Simulation summary

LAK on r2SCAN geometries gives the O atom (of those within 4 Å) whose 1s level changes most at an O vacancy (charge 0) in amorphous indium gallium oxide with an atomic In:Ga ratio of 1:5 (remark: such values missed their lab check; a learned potential made the glass; some sites include a lasting rearrangement of the glass) an average absolute ¹⁷O quadrupole coupling constant C_Q for 8 sites of 4.72 MHz, an unsigned ¹⁷O QCC (C_Q), min. over 8 sites of 2.88 MHz, an upper end of the range of ¹⁷O C_Q magnitudes across 8 sites of 6.03 MHz, a site-to-site variation in the absolute ¹⁷O quadrupole coupling constant C_Q (1σ, 8 sites) of 0.92 MHz, a size of the quadrupole coupling C_Q of ¹⁷O (mean over the 4 sites where it's bonded to 3 Ga) of 4.97 MHz and a ¹⁷O NMR quadrupolar coupling magnitude abs(C_Q), averaged over the 3 sites with 1 O–In and 2 O–Ga bonds each of 5.01 MHz.
r2SCAN gives the O atom (of those within 4 Å) whose 1s level changes most at an O vacancy holding one H (charge -1; with two electrons trapped on metals) in a-InGaZnO (In:Ga:Zn = 5:1:6) (remark: such values missed their lab check; a learned potential made the glass; most sites may ionize in a larger cell; some sites aren't minima in HSE06; some sites include a lasting rearrangement of the glass; most sites are probably less stable than at charge +1) an average absolute ¹⁷O quadrupole coupling constant C_Q for 12 sites of 3.31 MHz, an unsigned ¹⁷O QCC (C_Q), min. over 12 sites of 1.55 MHz, an upper end of the range of ¹⁷O C_Q magnitudes across 12 sites of 4.99 MHz and a site-to-site variation in the absolute ¹⁷O quadrupole coupling constant C_Q (1σ, 12 sites) of 1.12 MHz.
LAK on r2SCAN geometries gives the O atom (of those within 4 Å) whose 1s level changes most at an O vacancy holding one H (charge +1) in a-InGaZnO (In:Ga:Zn = 2:1:2) (remark: such values missed their lab check; a learned potential made the glass; some sites include a lasting rearrangement of the glass) an average absolute ¹⁷O quadrupole coupling constant C_Q for 12 sites of 2.93 MHz, an unsigned ¹⁷O QCC (C_Q), min. over 12 sites of 1.47 MHz, an upper end of the range of ¹⁷O C_Q magnitudes across 12 sites of 5.45 MHz and a site-to-site variation in the absolute ¹⁷O quadrupole coupling constant C_Q (1σ, 12 sites) of 1.18 MHz.
r2SCAN gives a hydroxyl's O at an O vacancy holding two H (charge +2) in amorphous indium gallium oxide with an atomic In:Ga ratio of 1:1 (remark: such values missed their lab check; a learned potential made the glass; some sites aren't minima in HSE06) an average absolute ¹⁷O quadrupole coupling constant C_Q for 4 sites of 5.98 MHz, an unsigned ¹⁷O QCC (C_Q), min. over 4 sites of 5.15 MHz, an upper end of the range of ¹⁷O C_Q magnitudes across 4 sites of 7.35 MHz and a site-to-site variation in the absolute ¹⁷O quadrupole coupling constant C_Q (1σ, 4 sites) of 0.97 MHz.
HSE06 on r2SCAN geometries predicts that a hydroxyl's O at interstitial H (charge +1) in amorphous indium zinc oxide with an atomic In:Zn ratio of 1:3 (remark: such values missed their lab check; a learned potential made the glass; some sites include a lasting rearrangement of the glass) has an average absolute ¹⁷O quadrupole coupling constant C_Q for 15 sites of 4.72 MHz, an unsigned ¹⁷O QCC (C_Q), min. over 15 sites of 3.11 MHz, an upper end of the range of ¹⁷O C_Q magnitudes across 15 sites of 6.20 MHz, a site-to-site variation in the absolute ¹⁷O quadrupole coupling constant C_Q (1σ, 15 sites) of 0.99 MHz, a ¹⁷O NMR quadrupolar coupling magnitude abs(C_Q), averaged over the 3 sites with 1 O–In and 2 O–Zn bonds each of 5.34 MHz and a size of the quadrupole coupling C_Q of ¹⁷O (mean over the 9 sites where it's bonded to 3 Zn) of 4.69 MHz.
HSE06 on r2SCAN geometries gives the O atom (of those within 4 Å) whose 1s level changes most at interstitial H (charge -1) in amorphous In-Ga-Zn oxide (In:Ga:Zn = 2:1:1) (remark: such values missed their lab check; a learned potential made the glass; some sites include a lasting rearrangement of the glass; most sites probably have a lower form) a ¹⁷O NMR quadrupolar coupling magnitude abs(C_Q), averaged over the 3 sites with 2 O–In and 2 O–Zn bonds each of 2.91 MHz and a size of the quadrupole coupling C_Q of ¹⁷O (mean over the 3 sites where it's bonded to 1 In, 1 Ga and 1 Zn) of 4.55 MHz.
HSE06 on r2SCAN geometries gives the O atom (of those within 4 Å) whose 1s level changes most at an O vacancy (charge +2) in amorphous In-Zn oxide (In:Zn = 2:1) (remark: such values missed their lab check; a learned potential made the glass; some sites include a lasting rearrangement of the glass) an average absolute ¹⁷O quadrupole coupling constant C_Q for 8 sites of 2.64 MHz, an unsigned ¹⁷O QCC (C_Q), min. over 8 sites of 1.57 MHz, an upper end of the range of ¹⁷O C_Q magnitudes across 8 sites of 5.16 MHz, a site-to-site variation in the absolute ¹⁷O quadrupole coupling constant C_Q (1σ, 8 sites) of 1.16 MHz, a ¹⁷O NMR quadrupolar coupling magnitude abs(C_Q), averaged over the 3 sites with 3 O–In and 1 O–Zn bonds each of 2.07 MHz and a size of the quadrupole coupling C_Q of ¹⁷O (mean over the 3 sites where it's bonded to 4 In) of 2.41 MHz.
HSE06 on r2SCAN geometries predicts that the O atom (of those within 4 Å) whose 1s level changes most at an O vacancy holding one H (charge +1) in a-InGaZnO (In:Ga:Zn = 4:2:3) (remark: such values missed their lab check; a learned potential made the glass; some sites include a lasting rearrangement of the glass) has an average absolute ¹⁷O quadrupole coupling constant C_Q for 18 sites of 3.57 MHz, an unsigned ¹⁷O QCC (C_Q), min. over 18 sites of 1.75 MHz, an upper end of the range of ¹⁷O C_Q magnitudes across 18 sites of 6.68 MHz and a site-to-site variation in the absolute ¹⁷O quadrupole coupling constant C_Q (1σ, 18 sites) of 1.57 MHz.
LAK on r2SCAN geometries gives the O atom (of those within 4 Å) whose 1s level changes most at interstitial H (charge -1) in a-InGaZnO (In:Ga:Zn = 2:1:3) (remark: such values missed their lab check; a learned potential made the glass; some sites aren't minima in HSE06; some sites include a lasting rearrangement of the glass; most sites probably have a lower form) an average absolute ¹⁷O quadrupole coupling constant C_Q for 8 sites of 3.41 MHz, an unsigned ¹⁷O QCC (C_Q), min. over 8 sites of 1.74 MHz, an upper end of the range of ¹⁷O C_Q magnitudes across 8 sites of 5.12 MHz and a site-to-site variation in the absolute ¹⁷O quadrupole coupling constant C_Q (1σ, 8 sites) of 1.16 MHz.
HSE06 on r2SCAN geometries gives the O atom (of those within 4 Å) whose 1s level changes most at an O vacancy holding two H (charge 0) in InGaZnO4 in the amorphous phase (remark: such values missed their lab check; a learned potential made the glass; some sites aren't minima in HSE06; some sites include a lasting rearrangement of the glass) an average absolute ¹⁷O quadrupole coupling constant C_Q for 15 sites of 4.12 MHz, an unsigned ¹⁷O QCC (C_Q), min. over 15 sites of 1.79 MHz, an upper end of the range of ¹⁷O C_Q magnitudes across 15 sites of 5.36 MHz and a site-to-site variation in the absolute ¹⁷O quadrupole coupling constant C_Q (1σ, 15 sites) of 1.12 MHz.
r2SCAN gives the O atom (of those within 4 Å) whose 1s level changes most at an O vacancy holding one H (charge +1) in amorphous indium gallium oxide with an atomic In:Ga ratio of 1:2 (remark: such values missed their lab check; a learned potential made the glass; some sites include a lasting rearrangement of the glass) an average absolute ¹⁷O quadrupole coupling constant C_Q for 6 sites of 5.45 MHz, an unsigned ¹⁷O QCC (C_Q), min. over 6 sites of 3.27 MHz, an upper end of the range of ¹⁷O C_Q magnitudes across 6 sites of 6.72 MHz and a site-to-site variation in the absolute ¹⁷O quadrupole coupling constant C_Q (1σ, 6 sites) of 1.19 MHz.
LAK on r2SCAN geometries gives the O atom (of those within 4 Å) whose 1s level changes most at an O vacancy holding one H (charge -1; with two electrons trapped on metals) in amorphous gallium zinc oxide with an atomic Ga:Zn ratio of 5:1 (remark: such values missed their lab check; a learned potential made the glass; most sites are probably less stable than at charge +1) an average absolute ¹⁷O quadrupole coupling constant C_Q for 6 sites of 4.25 MHz, an unsigned ¹⁷O QCC (C_Q), min. over 6 sites of 2.12 MHz, an upper end of the range of ¹⁷O C_Q magnitudes across 6 sites of 5.44 MHz and a site-to-site variation in the absolute ¹⁷O quadrupole coupling constant C_Q (1σ, 6 sites) of 1.19 MHz.
r2SCAN gives the O atom (of those within 4 Å) whose 1s level changes most at an O vacancy (charge +2) in amorphous Ga2O3 (remark: such values missed their lab check; a learned potential made the glass; some sites aren't minima in HSE06; some sites include a lasting rearrangement of the glass) an average absolute ¹⁷O quadrupole coupling constant C_Q for 16 sites of 5.64 MHz, an unsigned ¹⁷O QCC (C_Q), min. over 16 sites of 3.55 MHz, an upper end of the range of ¹⁷O C_Q magnitudes across 16 sites of 7.66 MHz and a site-to-site variation in the absolute ¹⁷O quadrupole coupling constant C_Q (1σ, 16 sites) of 1.18 MHz.
r2SCAN gives a hydroxyl's O at interstitial H (charge +1) in amorphous indium zinc oxide with an atomic In:Zn ratio of 1:2 (remark: such values missed their lab check; a learned potential made the glass; some sites aren't minima in HSE06; some sites include a lasting rearrangement of the glass) an average absolute ¹⁷O quadrupole coupling constant C_Q for 8 sites of 5.00 MHz, an unsigned ¹⁷O QCC (C_Q), min. over 8 sites of 2.92 MHz, an upper end of the range of ¹⁷O C_Q magnitudes across 8 sites of 6.76 MHz and a site-to-site variation in the absolute ¹⁷O quadrupole coupling constant C_Q (1σ, 8 sites) of 1.45 MHz.
HSE06 on r2SCAN geometries gives the O atom (of those within 4 Å) whose 1s level changes most at an O vacancy (charge +2) in a-InGaZnO (In:Ga:Zn = 1:3:2) (remark: such values missed their lab check; a learned potential made the glass; some sites include a lasting rearrangement of the glass) an average absolute ¹⁷O quadrupole coupling constant C_Q for 19 sites of 4.48 MHz, an unsigned ¹⁷O QCC (C_Q), min. over 19 sites of 1.90 MHz, an upper end of the range of ¹⁷O C_Q magnitudes across 19 sites of 6.62 MHz, a site-to-site variation in the absolute ¹⁷O quadrupole coupling constant C_Q (1σ, 19 sites) of 1.31 MHz, a ¹⁷O NMR quadrupolar coupling magnitude abs(C_Q), averaged over the 5 sites with 2 O–Ga and 1 O–Zn bonds each of 4.80 MHz and a size of the quadrupole coupling C_Q of ¹⁷O (mean over the 3 sites where it's bonded to 3 Ga) of 5.14 MHz.
LAK on r2SCAN geometries predicts that the O atom (of those within 4 Å) whose 1s level changes most at an O vacancy (charge 0) in amorphous indium gallium oxide with an atomic In:Ga ratio of 2:1 (remark: such values missed their lab check; a learned potential made the glass; some sites may ionize in a larger cell; some sites include a lasting rearrangement of the glass) has an average absolute ¹⁷O quadrupole coupling constant C_Q for 6 sites of 4.01 MHz, an unsigned ¹⁷O QCC (C_Q), min. over 6 sites of 2.22 MHz, an upper end of the range of ¹⁷O C_Q magnitudes across 6 sites of 5.04 MHz and a site-to-site variation in the absolute ¹⁷O quadrupole coupling constant C_Q (1σ, 6 sites) of 1.04 MHz.
r2SCAN gives the O atom (of those within 4 Å) whose 1s level changes most at an O vacancy (charge +2) in a-InGaZnO (In:Ga:Zn = 1:1:4) (remark: such values missed their lab check; a learned potential made the glass; some sites include a lasting rearrangement of the glass) an average absolute ¹⁷O quadrupole coupling constant C_Q for 16 sites of 3.26 MHz, an unsigned ¹⁷O QCC (C_Q), min. over 16 sites of 0.97 MHz, an upper end of the range of ¹⁷O C_Q magnitudes across 16 sites of 5.76 MHz, a site-to-site variation in the absolute ¹⁷O quadrupole coupling constant C_Q (1σ, 16 sites) of 1.67 MHz, a size of the quadrupole coupling C_Q of ¹⁷O (mean over the 4 sites where it's bonded to 1 In, 1 Ga and 1 Zn) of 5.05 MHz and a size of the quadrupole coupling C_Q of ¹⁷O (mean over the 3 sites where it's bonded to 4 Zn) of 1.26 MHz.
HSE06 on r2SCAN geometries gives the O atom (of those within 4 Å) whose 1s level changes most at an O vacancy holding one H (charge +1) in amorphous indium gallium oxide with an atomic In:Ga ratio of 3:1 (remark: such values missed their lab check; a learned potential made the glass; some sites include a lasting rearrangement of the glass) an average absolute ¹⁷O quadrupole coupling constant C_Q for 12 sites of 3.92 MHz, an unsigned ¹⁷O QCC (C_Q), min. over 12 sites of 1.63 MHz, an upper end of the range of ¹⁷O C_Q magnitudes across 12 sites of 7.08 MHz, a site-to-site variation in the absolute ¹⁷O quadrupole coupling constant C_Q (1σ, 12 sites) of 1.64 MHz, a ¹⁷O NMR quadrupolar coupling magnitude abs(C_Q), averaged over the 3 sites with 2 O–In and 1 O–Ga bonds each of 4.59 MHz and a size of the quadrupole coupling C_Q of ¹⁷O (mean over the 4 sites where it's bonded to 4 In) of 2.81 MHz.
r2SCAN gives the O atom (of those within 4 Å) whose 1s level changes most at interstitial H (charge -1) in a-InGaZnO (In:Ga:Zn = 1:3:6) (remark: such values missed their lab check; a learned potential made the glass; some sites include a lasting rearrangement of the glass; most sites probably have a lower form) an average absolute ¹⁷O quadrupole coupling constant C_Q for 16 sites of 3.86 MHz, an unsigned ¹⁷O QCC (C_Q), min. over 16 sites of 2.24 MHz, an upper end of the range of ¹⁷O C_Q magnitudes across 16 sites of 5.48 MHz, a site-to-site variation in the absolute ¹⁷O quadrupole coupling constant C_Q (1σ, 16 sites) of 1.04 MHz, a ¹⁷O NMR quadrupolar coupling magnitude abs(C_Q), averaged over the 3 sites with 2 O–Ga and 1 O–Zn bonds each of 4.77 MHz and a ¹⁷O NMR quadrupolar coupling magnitude abs(C_Q), averaged over the 5 sites with 1 O–Ga and 2 O–Zn bonds each of 3.94 MHz.
HSE06 on r2SCAN geometries predicts that the O atom (of those within 4 Å) whose 1s level changes most at an O vacancy holding one H (charge +1) in amorphous Ga-Zn oxide (Ga:Zn = 2:1) (remark: such values missed their lab check; a learned potential made the glass; some sites include a lasting rearrangement of the glass) has an average absolute ¹⁷O quadrupole coupling constant C_Q for 6 sites of 4.90 MHz, an unsigned ¹⁷O QCC (C_Q), min. over 6 sites of 2.53 MHz, an upper end of the range of ¹⁷O C_Q magnitudes across 6 sites of 6.65 MHz and a site-to-site variation in the absolute ¹⁷O quadrupole coupling constant C_Q (1σ, 6 sites) of 1.71 MHz.
HSE06 on r2SCAN geometries predicts that the O atom (of those within 4 Å) whose 1s level changes most at an O vacancy holding two H (charge 0) in a-InGaZnO (In:Ga:Zn = 5:1:3) (remark: such values missed their lab check; a learned potential made the glass; some sites include a lasting rearrangement of the glass) has an average absolute ¹⁷O quadrupole coupling constant C_Q for 4 sites of 3.01 MHz, an unsigned ¹⁷O QCC (C_Q), min. over 4 sites of 1.82 MHz, an upper end of the range of ¹⁷O C_Q magnitudes across 4 sites of 4.93 MHz and a site-to-site variation in the absolute ¹⁷O quadrupole coupling constant C_Q (1σ, 4 sites) of 1.46 MHz.
HSE06 on r2SCAN geometries predicts that a hydroxyl's O at interstitial H (charge -1; with two electrons trapped on metals) in a-InGaZnO (In:Ga:Zn = 3:1:1) (remark: such values missed their lab check; a learned potential made the glass; most sites may ionize in a larger cell; most sites include a lasting rearrangement of the glass; most sites are probably less stable than at charge +1) has an average absolute ¹⁷O quadrupole coupling constant C_Q for 15 sites of 6.05 MHz, an unsigned ¹⁷O QCC (C_Q), min. over 15 sites of 3.06 MHz, an upper end of the range of ¹⁷O C_Q magnitudes across 15 sites of 7.64 MHz, a site-to-site variation in the absolute ¹⁷O quadrupole coupling constant C_Q (1σ, 15 sites) of 1.19 MHz, a size of the quadrupole coupling C_Q of ¹⁷O (mean over the 5 sites where it's bonded to 2 In) of 6.59 MHz and a ¹⁷O NMR quadrupolar coupling magnitude abs(C_Q), averaged over the 3 sites with 2 O–In and 1 O–Zn bonds each of 5.07 MHz.
LAK on r2SCAN geometries gives a hydroxyl's O at interstitial H (charge +1) in amorphous gallium zinc oxide with an atomic Ga:Zn ratio of 1:2 (remark: such values missed their lab check; a learned potential made the glass; most sites include a lasting rearrangement of the glass) an average absolute ¹⁷O quadrupole coupling constant C_Q for 8 sites of 6.03 MHz, an unsigned ¹⁷O QCC (C_Q), min. over 8 sites of 4.82 MHz, an upper end of the range of ¹⁷O C_Q magnitudes across 8 sites of 6.79 MHz and a site-to-site variation in the absolute ¹⁷O quadrupole coupling constant C_Q (1σ, 8 sites) of 0.70 MHz.
HSE06 on r2SCAN geometries gives the O atom (of those within 4 Å) whose 1s level changes most at an O vacancy (charge 0) in a-InGaZnO (In:Ga:Zn = 3:2:1) (remark: such values missed their lab check; a learned potential made the glass; some sites may ionize in a larger cell; some sites aren't minima in HSE06) an average absolute ¹⁷O quadrupole coupling constant C_Q for 8 sites of 4.31 MHz, an unsigned ¹⁷O QCC (C_Q), min. over 8 sites of 2.47 MHz, an upper end of the range of ¹⁷O C_Q magnitudes across 8 sites of 6.05 MHz and a site-to-site variation in the absolute ¹⁷O quadrupole coupling constant C_Q (1σ, 8 sites) of 1.54 MHz.
r2SCAN predicts that the O atom (of those within 4 Å) whose 1s level changes most at an O vacancy (charge +2) in a-InGaZnO (In:Ga:Zn = 1:4:1) (remark: such values missed their lab check; a learned potential made the glass; some sites include a lasting rearrangement of the glass) has an average absolute ¹⁷O quadrupole coupling constant C_Q for 8 sites of 4.65 MHz, an unsigned ¹⁷O QCC (C_Q), min. over 8 sites of 3.45 MHz, an upper end of the range of ¹⁷O C_Q magnitudes across 8 sites of 6.68 MHz and a site-to-site variation in the absolute ¹⁷O quadrupole coupling constant C_Q (1σ, 8 sites) of 1.16 MHz.
r2SCAN predicts that a hydroxyl's O at interstitial H (charge -1; with two electrons trapped on metals) in a-InGaZnO (In:Ga:Zn = 1:2:1) (remark: such values missed their lab check; a learned potential made the glass; some sites may ionize in a larger cell; most sites include a lasting rearrangement of the glass; most sites are probably less stable than at charge +1) has an average absolute ¹⁷O quadrupole coupling constant C_Q for 16 sites of 5.75 MHz, an unsigned ¹⁷O QCC (C_Q), min. over 16 sites of 3.66 MHz, an upper end of the range of ¹⁷O C_Q magnitudes across 16 sites of 7.67 MHz, a site-to-site variation in the absolute ¹⁷O quadrupole coupling constant C_Q (1σ, 16 sites) of 1.09 MHz, a ¹⁷O NMR quadrupolar coupling magnitude abs(C_Q), averaged over the 3 sites with 1 O–Ga and 1 O–Zn bonds each of 6.53 MHz and a ¹⁷O NMR quadrupolar coupling magnitude abs(C_Q), averaged over the 5 sites with 1 O–In and 1 O–Ga bonds each of 5.47 MHz.
HSE06 on r2SCAN geometries gives the O atom (of those within 4 Å) whose 1s level changes most at an O vacancy (charge +2) in a-InGaZnO (In:Ga:Zn = 10:1:1) (remark: such values missed their lab check; a learned potential made the glass; some sites aren't minima in HSE06; some sites include a lasting rearrangement of the glass) an average absolute ¹⁷O quadrupole coupling constant C_Q for 16 sites of 3.28 MHz, an unsigned ¹⁷O QCC (C_Q), min. over 16 sites of 1.41 MHz, an upper end of the range of ¹⁷O C_Q magnitudes across 16 sites of 5.93 MHz, a site-to-site variation in the absolute ¹⁷O quadrupole coupling constant C_Q (1σ, 16 sites) of 1.16 MHz, a ¹⁷O NMR quadrupolar coupling magnitude abs(C_Q), averaged over the 3 sites with 3 O–In and 1 O–Zn bonds each of 3.05 MHz and a size of the quadrupole coupling C_Q of ¹⁷O (mean over the 6 sites where it's bonded to 4 In) of 2.63 MHz.
HSE06 on r2SCAN geometries predicts that a hydroxyl's O at an O vacancy holding two H (charge +2) in a-InGaZnO (In:Ga:Zn = 4:1:1) (remark: such values missed their lab check; a learned potential made the glass; some sites include a lasting rearrangement of the glass) has an average absolute ¹⁷O quadrupole coupling constant C_Q for 4 sites of 5.17 MHz, an unsigned ¹⁷O QCC (C_Q), min. over 4 sites of 3.21 MHz, an upper end of the range of ¹⁷O C_Q magnitudes across 4 sites of 6.11 MHz and a site-to-site variation in the absolute ¹⁷O quadrupole coupling constant C_Q (1σ, 4 sites) of 1.32 MHz.
HSE06 on r2SCAN geometries gives the O atom (of those within 4 Å) whose 1s level changes most at an O vacancy holding one H (charge +1) in amorphous indium zinc oxide with an atomic In:Zn ratio of 1:1 (remark: such values missed their lab check; a learned potential made the glass; some sites include a lasting rearrangement of the glass) an average absolute ¹⁷O quadrupole coupling constant C_Q for 12 sites of 3.41 MHz, an unsigned ¹⁷O QCC (C_Q), min. over 12 sites of 1.73 MHz, an upper end of the range of ¹⁷O C_Q magnitudes across 12 sites of 5.63 MHz, a site-to-site variation in the absolute ¹⁷O quadrupole coupling constant C_Q (1σ, 12 sites) of 1.14 MHz, a ¹⁷O NMR quadrupolar coupling magnitude abs(C_Q), averaged over the 4 sites with 2 O–In and 2 O–Zn bonds each of 3.16 MHz and a ¹⁷O NMR quadrupolar coupling magnitude abs(C_Q), averaged over the 4 sites with 3 O–In and 1 O–Zn bonds each of 2.99 MHz.
HSE06 on r2SCAN geometries predicts that the O atom (of those within 4 Å) whose 1s level changes most at an O vacancy holding one H (charge +1) in amorphous In-Zn oxide (In:Zn = 5:1) (remark: such values missed their lab check; a learned potential made the glass) has an average absolute ¹⁷O quadrupole coupling constant C_Q for 6 sites of 3.66 MHz, an unsigned ¹⁷O QCC (C_Q), min. over 6 sites of 1.48 MHz, an upper end of the range of ¹⁷O C_Q magnitudes across 6 sites of 6.07 MHz and a site-to-site variation in the absolute ¹⁷O quadrupole coupling constant C_Q (1σ, 6 sites) of 1.92 MHz.
HSE06 on r2SCAN geometries predicts that a hydroxyl's O at interstitial H (charge -1; with two electrons trapped on metals) in a-InGaZnO (In:Ga:Zn = 2:2:1) (remark: such values missed their lab check; a learned potential made the glass; some sites may ionize in a larger cell; some sites aren't minima in HSE06; some sites include a lasting rearrangement of the glass; most sites are probably less stable than at charge +1) has a ¹⁷O NMR quadrupolar coupling magnitude abs(C_Q), averaged over the 5 sites with 2 O–In and 1 O–Zn bonds each of 4.99 MHz, a size of the quadrupole coupling C_Q of ¹⁷O (mean over the 6 sites where it's bonded to 3 In) of 4.95 MHz, a ¹⁷O NMR quadrupolar coupling magnitude abs(C_Q), averaged over the 4 sites with 1 O–In and 1 O–Ga bonds each of 6.38 MHz and a size of the quadrupole coupling C_Q of ¹⁷O (mean over the 4 sites where it's bonded to 1 In, 1 Ga and 1 Zn) of 5.30 MHz.
LAK on r2SCAN geometries gives a hydroxyl's O at interstitial H (charge -1; with two electrons trapped on metals) in amorphous Ga-Zn oxide (Ga:Zn = 1:1) (remark: such values missed their lab check; a learned potential made the glass; some sites may ionize in a larger cell; most sites include a lasting rearrangement of the glass; most sites are probably less stable than at charge +1) an average absolute ¹⁷O quadrupole coupling constant C_Q for 8 sites of 6.16 MHz, an unsigned ¹⁷O QCC (C_Q), min. over 8 sites of 4.43 MHz, an upper end of the range of ¹⁷O C_Q magnitudes across 8 sites of 6.97 MHz and a site-to-site variation in the absolute ¹⁷O quadrupole coupling constant C_Q (1σ, 8 sites) of 0.91 MHz.